r²SCAN+U gives Li₅Co₂F₁₂ [P312] a mean atomic volume of 9 Å3/atom.
r²SCAN predicts that Mn3B [P6322] has a mean atomic volume of 12 Å3/atom.